Computed values

At the PBEsol level, Sr₂RuRhO₆ (space group No. 148) (remark: doubtful: the moment doesn't fit the electron count, so bands are partly filled on this k-mesh) shows a density of states within about 0.4 eV of the Fermi level of 0.450 states/eV per atom, a spin polarisation near the Fermi level of -6.85 % and a largest spin moment on one atom of 1.356 μB. At the r²SCAN level, neutral V_Sc in Sc₂HfGa₅ (space group No. 107) (supercell size: 64 atoms) shows a density of states within about 0.4 eV of the Fermi level of 0.433 states/eV per atom. According to LDA, neutral Vac_Al in Zr₂VAl₃ (space group No. 166) (supercell size: 24 atoms) has a density of states within about 0.4 eV of the Fermi level of 0.928 states/eV per atom. At the PBEsol level, neutral Ga_Zr (15-fold site) in Zr₃GaO (space group No. 63) (supercell size: 30 atoms) shows a density of states within about 0.4 eV of the Fermi level of 0.581 states/eV per atom. According to optB86b-vdW, V₃Co (space group No. 223) has a density of states within about 0.4 eV of the Fermi level of 1.076 states/eV per atom. At the PBEsol level, Pt₅NiGe₄ (space group No. 38) shows a density of states within about 0.4 eV of the Fermi level of 0.411 states/eV per atom. At the r2SCAN-L level, PtBiSe (space group No. 198) shows a density of states within about 0.4 eV of the Fermi level of 0.429 states/eV per atom. According to rev-vdW-DF2, CdPd₃O₄ (space group No. 223) has a density of states within about 0.4 eV of the Fermi level of 0.208 states/eV per atom. According to LDA, C_N (site 5 of 5) in Ga₄Al₂N₅As (space group No. 156) (1 of 15 replaced) has a density of states within about 0.4 eV of the Fermi level of 0.050 states/eV per atom. According to r²SCAN, Sc₄Au₃Sn (space group No. 12) has a density of states within about 0.4 eV of the Fermi level of 0.665 states/eV per atom. At the LDA level, LiSr₃IrO₆ (space group No. 167) shows a density of states within about 0.4 eV of the Fermi level of 0.461 states/eV per atom, a spin polarisation near the Fermi level of -28.64 % and a largest spin moment on one atom of 1.025 μB. According to HSE06, a neutral As-on-Pd antisite (12-fold site) in MgPd7As2Te2 (space group I4/mmm) (24-atom cell) has a density of states within about 0.4 eV of the Fermi level of 0.312 states/eV per atom.